{"formula": "Ta₃NbNi₄Ga₄", "sg": "P-43m, #215", "xc": "SevenNet-l3i5 (machine-learned potential)", "bulk modulus B_0 [GPa]": 172}